## Rb2NpIr3O12 in R-3m, No. 166
DFT (r2SCAN) results
neptunium site moment: -1.03 μB

## Li3RhPa2Se6 in C2/m, No. 12
DFT (r2SCAN) results
rhodium site moment: 0.17 μB
protactinium site moment: 0.74 μB

## Ta4VB6 in Cmmm, No. 65
DFT (r2SCAN) results
vanadium site moment: 0.11 μB

## NiPt9Sn2 in P4/mmm, No. 123
DFT (r2SCAN) results
nickel site moment: 1.37 μB

## Ca3YNi8 in R3m, No. 160
DFT (r2SCAN) results
yttrium site moment: -0.03 μB

## VNi6Pt in P-6m2, No. 187
DFT (r2SCAN) results
vanadium site moment: -1.00 μB
platinum site moment: 0.19 μB

## CrAg8 in I4/mmm, No. 139
DFT (r2SCAN) results
chromium site moment: 3.99 μB

## Fe3Ni in Fm-3m, No. 225
DFT (r2SCAN) results
nickel site moment: 1.06 μB

## Bi6ZrO12 in R-3, No. 148
DFT (r2SCAN) results
bismuth site moment: 0.03 μB

## CaCoP in P4/nmm, No. 129
r2SCAN+rVV10 results
cobalt site moment: 0.56 μB

## Mg2CoRh5B2 in P4/mbm, No. 127
DFT (r2SCAN) results
cobalt site moment: 2.32 μB

## KNiAl2(PO4)3·2H2O in C2/c
r2SCAN+U results
nickel site moment: 1.73 μB